TM predicts that AgPN2 (I-42d, #122) has a conduction-band effective mass of 0.46 m0.

DFT (PBEsol) predicts that MgCaPH (R-3m, #166) has a conduction-band effective mass of 0.49 m0.

MGGAC gives Cd2RaP2 (P-3m1, #164) a conduction-band effective mass of 0.14 m0.

r2SCAN meta-GGA gives ordered CaHf0.5Zr0.5O3 (C2/m, #12) a conduction-band effective mass of 0.77 m0.

vdW-DF2 predicts that YHTe2 (P21/m) has a conduction-band effective mass of 0.86 m0.

TM predicts that ordered Ga0.625Al0.375Sb0.5As0.5 (Amm2, #38) has a conduction-band effective mass of 0.06 m0.

HSE06 hybrid DFT predicts that CsRb3N6I2 (P4) (remark: doubtful) has a conduction-band effective mass of 0.69 m0.

r2SCAN meta-GGA predicts that Y2KF7 (Cmmm, #65) has a conduction-band effective mass of 0.61 m0.

HISS gives AgCuAl2Se4 (I-42m) a conduction-band effective mass of 0.18 m0.

DFT (PBEsol) predicts that TiSi2C3 (P3m1) (remark: doubtful) has a conduction-band effective mass of 1.00 m0.

GLLB-SC gives ZnMg5Te2SSe3 (P1, #1) a conduction-band effective mass of 0.23 m0.

PBEsol+U predicts that TiLa2BaO6 (R3, #146) has a conduction-band effective mass of 2.48 m0.

r²SCAN+D3(BJ) gives ordered Ga0.5Al1.5BP3 (P3m1, #156) (remark: doubtful) a conduction-band effective mass of 0.28 m0.

DFT-LDA gives AuScO3 (Cmmm, #65) a conduction-band effective mass of 3.54 m0.

EV93 gives NbAlO4 (F-43m, #216) a conduction-band effective mass of 0.70 m0.

rVV10 gives SnAsSe (Pnna) (remark: doubtful) a conduction-band effective mass of 0.30 m0.

DFT (PBEsol) gives Cd2Zn3S3Se2 (R3m) a conduction-band effective mass of 0.11 m0.

r2SCAN meta-GGA gives ordered Ga0.375Al0.625Sb (R3m, #160) a conduction-band effective mass of 0.07 m0.

MGGAC gives ordered In0.5Al0.5P0.5Sb0.5 (Pmc21, #26) (remark: doubtful) a conduction-band effective mass of 0.28 m0.

DFT (PBEsol) gives ordered Sc0.8Ga0.2N (Immm, #71) a conduction-band effective mass of 0.27 m0.

BEEF-vdW predicts that BaSnO2 (Pmmn) (remark: doubtful) has a conduction-band effective mass of 1.07 m0.

N12 gives SnCdPb4Se6 (P-3m1, #164) (remark: doubtful: the gap is so narrow that the bands may be inverted) a conduction-band effective mass of 0.12 m0.

optB88-vdW predicts that Y2LuAlS6 (R3) has a conduction-band effective mass of 1.05 m0.

GAM predicts that BeZn3TeS3 (R3m) has a conduction-band effective mass of 0.24 m0.